crystal; symmetry; theory; result
C19H10AuClF4NPS; P-1; r2SCAN+rVV10; "mean Bader charge (N) -1.24 e; mean Bader charge (H) 0.07 e; mean Bader charge (Au) 0.08 e; mean Bader charge (C) 0.07 e; mean Bader charge (P) 2.09 e; mean Bader charge (S) 0.32 e"
Cu5Au; No. 38; r2SCAN meta-GGA; "mean Bader charge (Cu) 0.09 e; mean Bader charge (Au) -0.46 e"